Calculated properties

| Compound | Symmetry | System | measured | Method | Remark | Result |
|---|---|---|---|---|---|---|
| CdBeF₄ | Cmmm | - | - | DFT (PBE) | - | effective mass of electrons 0.53 m₀ |
| Ge₂SbScSe₅ | - | ultrathin sheet | - | DFT (r2SCAN) | doubtful | electron affinity 4.0 eV |
| Li2CuIn | Fm-3m | - | - | DFT (PBEsol) | - | near-Fermi-level density of states (DOS, window half-width ≈ 0.2 eV) 0.305 states/eV per atom; average Fermi velocity 10.51 10⁵ m/s; G_Hill 17.33 GPa; Hill-averaged Young's modulus 46.22 GPa; elastic modulus C11 49.66 GPa; elastic modulus C12 44.61 GPa |
| TaTiN₂ | Imm2 | +3% biaxial strain in the (010) plane | - | PET-OMat-S (machine-learned potential) | - | average volume per atom 11 Å³/atom |
| CoNiPI | P3m1 | - | - | DFT (PBEsol) | - | theoretical band-gap energy 0.0 eV |
| B3 ZnO | - | +1% biaxial strain in the (111) plane | unstrained ZnO (P63mc): density = 5.6 g/cm³ (pigment); unstrained ZnO (zinc-blende, F-43m): a = 4.47 Å | DFT (PBE) | - | unit-cell parameter a 4.637 Å; theoretical density 5.422 g/cc; mean NN distance 2.005 Å; d_min(O–first shell) 2.005 Å; longest O bond length in the first coordination shell 2.009 Å; ε_⊥ (normal to the (111) plane) -0.809 % |
| HfTi2NbN4 | Pmm2 | - | - | MACE-MPA-0 (machine-learned potential) | - | G_Hill 116.9 GPa; Hill-averaged Young's modulus 304.6 GPa; Poisson's ratio (Hill) 0.302; speed of sound (longitudinal, polycrystalline) 7.024 km/s; v_t (polycrystal) 3.739 km/s; Θ_D (elastic) 568.0 K |
| CaZn₃O₄ | Amm2 | +1% biaxial strain in the (010) plane | - | DFT (PBEsol) | - | effective mass of electrons 0.22 m₀ |
| ordered Sn₀.₃₇₅Si₀.₆₂₅ | Cm | -2.4% uniaxial strain along [100] | - | DFT (LDA) | - | unit-cell parameter a 26.21 Å; unit-cell edge length b 4.076 Å; lattice constant c 7.218 Å; theoretical density 4.293 g/cc; mean NN distance 2.440 Å; d_min(Sn–first shell) 2.509 Å |
| ordered Zr₀.₅Ti₀.₅Si₂ | Amm2 | -0.5% biaxial strain in the (001) plane | - | DFT (PBE) | - | unit-cell parameter a 3.611 Å; unit-cell edge length b 3.604 Å; lattice constant c 14.29 Å; theoretical density 4.490 g/cc; mean NN distance 2.534 Å; d_min(Ti–first shell) 2.610 Å |
| Sr₂ScNbO₆ | Pmm2 | - | - | DFT (PBEsol) | doubtful | hole effective mass (harmonic mean over directions) 1.450 m₀ |
| MgCdZnSe₃ | P3m1 | - | - | HSE06@PBE | - | theoretical smallest direct gap 1.785 eV |